{"formula": "reaction Co(tmeda)Cl2* → Co(CH3N(CH2)CH2CH2N(CH3)CH3)Cl2* + H* on Si-terminated CoSi2(111) precovered with 16.1 Si per nm²", "case": "1.49 nm² cell, tmeda: tetramethylethylenediamine", "xc": "r²SCAN+rVV10//rev-vdW-DF2", "remark": "the same calculation in rev-vdW-DF2 missed its lab check on clean surfaces' barriers; the clean surface was searched harder than the layer; only an estimate, as no saddle converged; a reactant or product has no intact minimum; it binds differently on the clean surface", "change in apparent activation energy relative to the clean surface, both measured from the gas phase [eV]": 0.93}
{"formula": "the reaction SiH3N(CH3)2* → N(CH3)2* + SiH3* on Co/Si-terminated CoSi(100) precovered with 8.5 Cl per nm²", "case": "1.17 nm² cell", "xc": "optB88-vdW//rev-vdW-DF2", "remark": "the same calculation in rev-vdW-DF2 missed its lab check on clean surfaces' barriers; the surface itself rearranges; the layer rearranges into a higher form than its reference, and a lower one may exist; a lower path, on which other bonds change too, may exist; only an estimate, as no saddle converged; it binds differently on the clean surface", "change in apparent activation energy relative to the clean surface, both measured from the gas phase [eV]": 4.36}
{"formula": "the reaction Si2H6* → SiH3SiH2* + H* on Ni/Si-terminated NiSi(111) precovered with 8.6 CO per nm²", "case": "1.16 nm² cell", "xc": "RPBE//rev-vdW-DF2", "remark": "the surface itself rearranges; the layer rearranges into a higher form than its reference, and a lower one may exist; it binds differently on the clean surface; the clean surface's value is doubtful", "change in apparent activation energy relative to the clean surface, both measured from the gas phase [eV]": 1.57}
{"formula": "reaction Rh(hfac)(CO)2* → Rh(hfac)(CO)* + CO* on Rh(211) precovered with 5.6 O per nm²", "case": "1.78 nm² cell, hfac: hexafluoroacetylacetonate", "xc": "rev-vdW-DF2", "remark": "this method missed its lab check on clean surfaces' barriers; it binds differently on the clean surface", "change in apparent activation energy relative to the clean surface, both measured from the gas phase [eV]": 1.86}